DFT results

According to DFT-r2SCAN, As substituting for Sb (next to 3 K and 8 Rb) in Rb4KNaSb2 (P-6m2) (1 in 8) has an energy of substitution of 0.34 eV.
According to r2SCAN+SOC, the Ga_Si defect in MgCu2SiS2Se2 (Fmm2) (1 in 4) (remark: doubtful: it includes the strain energy of another functional's geometry) has an energy of substitution of -0.04 eV.
According to DFT (LDA), the C_O defect (6-fold site) in BaZrO3 (I4/mcm) (1 in 24) (remark: doubtful: it includes the strain energy of another functional's geometry) has an energy of substitution of 9.98 eV.
According to DFT-PBEsol, the In_Mg defect in MgGa2 (I4/mmm) (1 in 9) has an energy of substitution of 0.37 eV.
According to BEEF-vdW, the Sb_As defect (site 2 of 3) in Ca2TiNi3As4 (C222) (1 in 12) (remark: doubtful: it includes the strain energy of another functional's geometry) has an energy of substitution of 0.71 eV.
According to r2SCAN+SOC, the Pt_Ta defect in cubic TaC (1 in 16) has an energy of substitution of 5.60 eV.
According to r2SCAN+D3(BJ)-ATM, the Au_Hg defect (site 1 of 2) in MgCd2Hg2Te5 (Cm) (1 in 6) has an energy of substitution of 0.94 eV.
At the MACE-MPA-0 (machine-learned potential) level, the Sc_Y defect in Mg2YAu (F-43m) (1 in 8) shows an energy of substitution of 0.10 eV.